DFT results

When titanium vanadium oxide (TiV2O4) in Imma is calculated with PBEsol+DMFT, the calculated band gap is 2.3 eV.
When tin cadmium selenide (SnCd4Se5) in I-4 ((001) plane strained biaxially by +3%, remaining dimensions unchanged) is calculated with GGA-PBEsol, the energy relative to the unstrained cell is 15.36 meV/atom and the mean in-plane stress, positive in tension is 2.591 GPa.
When AgIrCaBaN in Imma (under biaxial strain of -1% in the (001) plane) is calculated with BEEF-vdW, the calculated band gap is 0.0 eV.
We ran HSE06 hybrid DFT on MoNi2 in Fd-3m (on the lattice of NbNi2) (remark: doubtful) and found that its lowest optical phonon at the zone centre (negative if imaginary) is 83.66 cm⁻¹.